Computed values

* antiparallel PtS2 bilayer undergoing an interlayer translation from the AbC AcB to the AbC BaC registry, biaxial strain ε = +2%, site order: bottom to top, uppercase = anion: optB86b-vdW (remark: not checked against measurements) ideal interlayer shear strength 581 MPa
* 2L BN (parallel stacking, Ab Bc → Ab Ca sliding), biaxial strain ε = +1%, site order: bottom to top, uppercase = anion: rev-vdW-DF2 (remark: not checked against measurements) ideal interlayer shear strength 267 MPa
* bilayer of α-In2Se3-type Ga2S3 (fourfold side down) sliding from AbBcA BaAcB to AbBcA CbBaC stacking, stacking listed bottom to top, anions in uppercase: rev-vdW-DF2 (remark: not checked against measurements) peak interlayer shear stress (out of AbBcA BaAcB stacking) 315 MPa
* bilayer of H-WSTe (Te-W-S from the bottom) on H-WSTe (S-W-Te from the bottom) sliding from AbA BaB to AbA CbC stacking, stacking listed bottom to top, anions in uppercase: r2SCAN+rVV10 (remark: not checked against measurements) maximum lateral restoring force per unit area for interlayer sliding out of AbA BaB stacking 785 MPa
* a parallel bilayer of CdI2-type ZnCl2 on GaS sliding from AbbA BcA to AbbA CaB stacking, sites lettered from the bottom, anions in capitals, strained to a common lattice: r2SCAN+rVV10 (remark: not checked against measurements; rough, as the fitted sliding curve is poor; the shear stress is rough) peak interlayer shear stress (out of AbbA BcA stacking) 251 MPa
* bilayer of PtSSe (Se-Pt-S from the bottom) on PtSSe (S-Pt-Se from the bottom) sliding from AbC AbC to AbC BcA stacking, stacking listed bottom to top, anions in uppercase: r2SCAN+rVV10 (remark: not checked against measurements) max. interlayer shear stress τ_max leaving AbC AbC stacking order 389 MPa